The reaction O-H* + GeH4 → O-GeH3* + H2 on methylated amorphous SiO2 (a model of SiOCH), with 2.8 Si-CH3 and 1.4 OH per nm² (1.45 nm² cell, gas at 10 Pa) was studied in transition-state theory on ωB97M-V//r²SCAN+rVV10 (remark: r2SCAN+rVV10 missed its lab check on sticking probabilities; one patch of a glass that a learned potential made; the slab may have a lower form), where its Arrhenius activation energy E$_{a}$ with the adsorbed state as initial state, T = 250 °C equals 2.10 eV, its log10 of the surface reaction rate constant relative to the adsorbed state, k in s⁻¹, T = 250 °C equals -8.8, its log10 of the reverse rate constant in s⁻¹ at 250 °C equals -11.0 and its base-10 logarithm of the reactive sticking coefficient, 250 °C equals -20.5.